Simulation summary

HfCuCsS$_3$ (No. 63) by GGA-PBE -> formation energy -1.28 eV/atom